Simulation summary

Calculations on the post-reaction complex of the abstraction SiH2I2 + NH2 → SiHI2 + NH3 in the gas phase (doublet spin state) with ωB97X-D3(BJ) yield a Si-H distance (bond that the reaction breaks) of 2.94 Å, a Si-H Mayer bond order (bond that the reaction breaks) of 0.00, a N-H distance (bond that the reaction forms) of 1.02 Å and a N-H Mayer bond order (bond that the reaction forms) of 0.98. Calculations on the first transition state in the aqueous oxidation of the Si-H bond of Si(OSiH3)2(SiH3)-H (a cluster model of silicon's native oxide) by H2O2 with F⁻ (3 further explicit waters, etchant at 1 mol/L, its parts already together, multistep oxidation; at this point: Si-O forms and H transfer) with B3LYP-D4/C-PCM yield a Si-H distance (bond to the leaving group) of 1.478 Å, a magnitude of the imaginary frequency of 92 cm-1, a Si-O distance (forming bond) of 2.168 Å and an angle between the forming bond and the bond to the leaving group of 80 degrees. Calculations on the first transition state in the aqueous cleavage of the Si-H bond of SiH(CH3)2-H (a cluster model of hydrogen-rich SiC or SiCO) by F⁻ (3 further explicit waters, etchant at 1 mol/L, associative path; at this point: Si-F forms) with B3LYP-D4/C-PCM yield a Si-H distance (bond to the leaving group) of 1.558 Å, a magnitude of the imaginary frequency of 114 cm-1, a Si-F distance (forming bond) of 2.188 Å and an angle between the forming bond and the bond to the leaving group of 172 degrees. With B3LYP-D4/C-PCM, we obtain for the second transition state in the aqueous cleavage of the Si-H bond of Si(SiH3)F2-H (a cluster model of silicon) by NH2O⁻ (3 further explicit waters, etchant at 1 mol/L, associative path; at this point: Si-O forms and H transfer) a Si-H distance (bond to the leaving group) of 1.505 Å, a magnitude of the imaginary frequency of 732 cm-1, a Si-O distance (forming bond) of 1.988 Å and an angle between the forming bond and the bond to the leaving group of 87 degrees. Calculations on the second transition state in the aqueous cleavage of the Si-H bond of SiH2(SiH3)-H (a cluster model of silicon) by NH2O⁻ (3 further explicit waters, etchant at 1 mol/L, associative path; at this point: Si-H breaks and H transfer) with B3LYP-D4/C-PCM yield a Si-H distance (bond to the leaving group) of 2.115 Å and a magnitude of the imaginary frequency of 692 cm-1. With B3LYP-D4/C-PCM, we obtain for the transition state in the aqueous cleavage of the Si-H bond of SiH2(CH3)-H (a cluster model of hydrogen-rich SiC or SiCO) by HF (3 further explicit waters, etchant at 1 mol/L, direct path with no adduct; at this point: Si-F forms, Si-H breaks and 4 H transfers) a Si-H distance (bond to the leaving group) of 1.622 Å, a magnitude of the imaginary frequency of 244 cm-1, a Si-F distance (forming bond) of 1.855 Å and an angle between the forming bond and the bond to the leaving group of 172 degrees. Calculations on the first transition state in the aqueous cleavage of the Si-H bond of Si-H at a corner of a ten-atom cage cut from silicon and capped with H, as on a (111) face (a cluster model of silicon) by water (helped by NH3) (3 further explicit waters, etchant at 1 mol/L, associative path; at this point: Si-O forms and H transfer) with B3LYP-D4/C-PCM yield a Si-H distance (bond to the leaving group) of 1.487 Å, a magnitude of the imaginary frequency of 152 cm-1, a Si-O distance (forming bond) of 2.380 Å and an angle between the forming bond and the bond to the leaving group of 79 degrees. With B3LYP-D4/C-PCM, we obtain for the first transition state in the aqueous oxidation of the Si-H bond of SiH2(CH3)-H (a cluster model of hydrogen-rich SiC or SiCO) by HO2⁻ (3 further explicit waters, etchant at 1 mol/L, multistep oxidation; at this point: Si-O forms) a Si-H distance (bond to the leaving group) of 1.523 Å, a magnitude of the imaginary frequency of 75 cm-1, a Si-O distance (forming bond) of 2.350 Å and an angle between the forming bond and the bond to the leaving group of 175 degrees. With ωB97X-D3(BJ), we obtain for the formation of IrH(SiHCl2)Cl(CO)3 from IrCl(CO)3 and SiH2Cl2 by gas-phase oxidative addition a Si-H distance (broken bond, in the product) of 2.78 Å, a Si-H Mayer bond order (broken bond, in the product) of 0.04, a Ir-Si distance (new bond in the product) of 2.34 Å, a Ir-Si Mayer bond order (new bond in the product) of 0.80, a Ir-H distance (new bond in the product) of 1.61 Å and a Ir-H Mayer bond order (new bond in the product) of 0.77. With ωB97X-D3(BJ), we obtain for the transition state of the gas-phase reaction MoH2Cp2 + Si(NH2)(OSiH3)3 → MoH(NH2)Cp2 + SiH(OSiH3)3 (singlet path; second reactant: a molecular model of an amino group on oxide; surface modeled: silicon oxynitride) a Si-H distance (forming bond) of 1.53 Å and a Si-H Mayer bond order (forming bond) of 0.69. With ωB97X-D3(BJ), we obtain for the transition state for the gas-phase ligand-exchange reaction SiH3N(CH3)2 + TiCl4 → SiH2ClN(CH3)2 + TiHCl3 (S = 0 pathway) a Si-H distance (breaking bond) of 1.64 Å, a Si-H Mayer bond order (breaking bond) of 0.52, a Ti-Cl distance (breaking bond) of 2.52 Å, a Ti-Cl Mayer bond order (breaking bond) of 0.53, a Si-Cl distance (forming bond) of 2.28 Å and a Si-Cl Mayer bond order (forming bond) of 0.73. Calculations on the transition state of the gas-phase protolysis SiH(N(CH3)2)(OCH3)2 + CH3OH → Si(N(CH3)2)(OCH3)3 + H2 (S = 0 pathway) with ωB97X-D3(BJ) yield a Si-H distance (breaking bond) of 1.79 Å, a Si-H Mayer bond order (breaking bond) of 0.47, a H-O distance (breaking bond) of 1.13 Å, a H-O Mayer bond order (breaking bond) of 0.52, a Si-O distance (forming bond) of 1.86 Å and a Si-O Mayer bond order (forming bond) of 0.65. With ωB97X-D3(BJ), we obtain for the gas-phase ligand-exchange reaction WH2Cl3 + SiH4 → WH3Cl2 + SiH3Cl a Si-H distance (reacting bond in the second reactant) of 1.48 Å, a Si-H Mayer bond order (reacting bond in the second reactant) of 0.96 and a Hirshfeld charge on the Si in the second reactant of 0.29 e. With B3LYP-D4/C-PCM, we obtain for the intermediate in the aqueous cleavage of the Si-H bond of SiH(SiH3)2-H (a cluster model of silicon) by F⁻ (no further explicit waters, etchant at 1 mol/L, associative path; at this point: adduct) a Si-H distance (bond to the leaving group) of 1.497 Å, a Si-F distance (new bond) of 1.795 Å and an angle between the new bond and the bond to the leaving group of 90 degrees. Calculations on an intermediate of the gas-phase oxidative addition RuH2(PF3)3 + SiH2Cl2 → RuH3(SiHCl2)(PF3)3 (singlet, with both the old and the new bonds) with ωB97X-D3(BJ) yield a Si-H distance (bond that the reaction breaks) of 1.89 Å, a Si-H Mayer bond order (bond that the reaction breaks) of 0.30, a Ru-Si distance (bond that the reaction forms) of 2.36 Å, a Ru-Si Mayer bond order (bond that the reaction forms) of 0.70, a Ru-H distance (bond that the reaction forms) of 1.64 Å and a Ru-H Mayer bond order (bond that the reaction forms) of 0.60. Calculations on the second transition state in the aqueous oxidation of the Si-H bond of Si(SiH3)3-H (a cluster model of silicon) by HO2⁻ (no further explicit waters, etchant at 1 mol/L, multistep oxidation; at this point: H-O forms, Si-H breaks and O-O breaks) with B3LYP-D4/C-PCM yield a Si-H distance (bond to the leaving group) of 1.610 Å and a magnitude of the imaginary frequency of 733 cm-1. With B3LYP-D4/C-PCM, we obtain for the second intermediate in the aqueous cleavage of the Si-H bond of SiF3-H by NH2O⁻ (3 further explicit waters, etchant at 1 mol/L, associative path; at this point: adduct) a Si-H distance (bond to the leaving group) of 1.503 Å. With ωB97X-D3(BJ), we obtain for the gas-phase reaction Rh(Me-amd)(CO)2 + SiH2Cl2 → RhH(Me-amd)(SiHCl2)(CO)2 (Me-amd: N,N'-dimethylacetamidinate) a Si-H distance (broken bond, in the product) of 2.48 Å, a Si-H Mayer bond order (broken bond, in the product) of 0.08, a Rh-Si distance (new bond in the product) of 2.29 Å, a Rh-Si Mayer bond order (new bond in the product) of 0.86, a Rh-H distance (new bond in the product) of 1.57 Å and a Rh-H Mayer bond order (new bond in the product) of 0.82.